crystal  symmetry  theory  computed G₀W₀ gap [eV]
monoclinic Li2MgB4C4  #11  G₀W₀@r²SCAN  1.46
cubic InBH4  #216  G₀W₀@r²SCAN  4.92
trigonal radium zinc selenide RaZn3Se4  #152  G₀W₀@r²SCAN  2.53
rhombohedral BiAlO3  -  G₀W₀@r²SCAN  4.41